First-principles data

| Formula | Space group | System | Theory | Remark | Result |
|---|---|---|---|---|---|
| YPtP | P-6m2 | (11-20) facet, 8.2 Å thick layer | DFT (r2SCAN) | - | work function Φ 3.9 eV |
| FeCo₃Pt₄Ni₆ | Pm | - | DFT (r2SCAN) | - | magnetization M 1.0 μ_B/atom |
| orthorhombic AgCNS | Pnnm | Bi_Ag, substitution level 1/8 | PET-OMat-S (machine-learned potential) | - | substitution energy E_sub 1.1 eV |
| WCrB₂ | I4₁md | (110) facet, 4.3 Å thick layer | DFT (r2SCAN) | - | surface energy γ 2.8 J/m^2 |
| Fe₅Co₆Si | Immm | V_Fe (q = 0) (site 2 of 3), 24-site supercell | hybrid DFT (HSE06) | - | density of states N(E) averaged over approximately E_F ± 0.4 eV 0.234 states/eV per atom; DOS spin polarization near E_F -3.78 %; total spin moment m_s of the cell 45.99 μ_B; largest single-site spin moment (m_max) 3.247 μ_B |
| Ca₄N₂BrI | R-3m | (11-20) facet, 7.4 Å thick layer | HISS+SOC | - | calculated minimum direct band gap 2.313 eV |
| Cu3Au-type Ni₃In | - | - | rev-vdW-DF2+SOC | - | density of states N(E) averaged over approximately E_F ± 0.4 eV 1.156 states/eV per atom; largest single-site spin moment (m_max) 0.236 μ_B; maximum on-site orbital magnetic moment (absolute value) 0.018 μ_B |
| Sr₂Pt₃AgAl₄ | P-4m2 | V_Sr (q = 0), 30-site supercell | r²SCAN+SOC | - | density of states N(E) averaged over approximately E_F ± 0.4 eV 0.465 states/eV per atom |
| Hf₂TiSe₃Te₃ | P3m1 | V_Se (q = 0) (site 3 of 3), 36-site supercell | rVV10 | - | density of states N(E) averaged over approximately E_F ± 0.4 eV 0.412 states/eV per atom |
| La₂PdNiSb₂ | P-6m2 | (11-20) facet, 9.0 Å thick layer | hybrid DFT (HSE06) | - | EA 3.5 eV |
| LaTe₂S | - | V_Te (q = 0) in a sheet, 32-atom host supercell, chemical potentials taken from the elemental phases | r²SCAN+SOC | doubtful: it includes the strain energy of another functional's geometry | E_form 0.4 eV |
| PtSnTe | Pca2₁ | (100) facet, 9.7 Å thick layer | HSEsol | doubtful: it includes the strain energy of another functional's geometry | surface energy γ 0.9 J/m^2 |
| Pb₂Sn₂S₃Se | P4mm | (110) facet, 11.7 Å thick layer | DFT (r2SCAN) | - | IP 4.5 eV |
| NaMgCuF₆ | P312 | (11-20) facet, 7.7 Å thick layer | HISS | doubtful: the run may have ended in a false, metastable or unconverged electronic or spin state | IP 10.6 eV |
| Hf₂CSe | P6₃/mmc | (11-20) facet, 8.5 Å thick layer | HSEsol | - | work function Φ 3.8 eV |
| Pd₉Al₂Bi | P4/mmm | Sn_Bi, substitution level 1/4 | DFT (PBEsol) | - | substitution energy E_sub -1.0 eV |